Crystal  Symmetry  Functional  Result
GdAg2  I4/mmm  r²SCAN  ε_1 at 633 nm -0.04; imaginary part of the relative permittivity at 633 nm 18
LaAgAl4  C2/m  r²SCAN  volume-normalized absorption cross section of a small nanosphere in water (400–700 nm) 12 μm²/μm³; volume-normalized absorption cross section of a small nanosphere in water (700–1350 nm) 3.4 μm²/μm³
Ti3V3C  Fd-3m  r²SCAN  log-log slope of magnetic moment versus volume 8.88; bulk modulus B 156 GPa
YCoIn4  Pmma  r²SCAN  magnetization M 0.00 μB per atom
K2Ag2HfS4  C222  r²SCAN+rVV10 shifted to the HSE06 gap  n_a(589 nm) 2.29; refractive index along the b axis at 589 nm 2.26; refractive index n in the crystallographic c direction at λ = 589 nm 2.29
BaYFe4O7  P2_1  r²SCAN+U  effective density of states at the valence band edge at 300 K 1.4e+21 cm^-3; valence-band separation E_v1 − E_v2 within the VBM spin channel 0.00 eV; depth of the opposite-spin valence-band top below the VBM 0.08 eV
ThB2O5  C2/c  r²SCAN + SOC  VB spin splitting 0.00 meV; spin-splitting parameter α of the valence band 0.00 eV Å; energy separation of the spin-split conduction bands 0.00 meV; conduction-band spin-splitting coefficient α 0.00 eV Å
Sr2UZrO6  P21/c  r²SCAN+U  theoretical minimum direct band gap 1.71 eV; theoretical E_g^SOC 1.36 eV
Na2CaUS4  I-4m2  r²SCAN  ab-plane hole mass 3.2 m_0
CaFe2Si3  Cmcm  r²SCAN  density of states at the Fermi level 0.24 per eV per atom
Co2Pt2GeSi  P4mm  r²SCAN  average Co Bader charge -0.03 e; average Pt Bader charge -0.62 e; average Ge Bader charge 0.29 e; average Si Bader charge 1.00 e
NaAg5Br8  I-4  r²SCAN+rVV10  number of 4d electrons per silver atom in filled states 9.8; DOS-weighted average of E − E_F over occupied Ag 4d states -2.87 eV; number of 4p electrons per bromine atom in filled states 5.5; DOS-weighted average of E − E_F over occupied Br 4p states -2.48 eV
BaMg9Al3  C2/m  r²SCAN  Fermi-level DOS projected onto Ba 5d orbitals (per eV per Ba atom) 0.69; Fermi-level DOS projected onto Al 3p orbitals (per eV per Al atom) 0.36
BaInF5  Immm  r²SCAN  C11 137 GPa; C12 52.6 GPa; C13 8.1 GPa; C22 77.9 GPa; C23 11.2 GPa; C33 175 GPa
ScIrGa  P-62m  r²SCAN  unscreened intraband plasma energy 3.47 eV; minimum Drude plasma frequency over polarization directions 2.74 eV; lowest bulk plasmon energy 16.36 eV; LSPR quality factor −ε′/ε″ (λ = 633 nm) 0.17; α_s (opaque sample) 41 %; daylight transmission at 10 nm thickness 33 %
Ba2SrIn2  C2/m  r²SCAN  interband part of Im ε(ω) at a photon energy of 3 eV 9.1; interband part of Im ε(ω) at a photon energy of 5 eV 3.4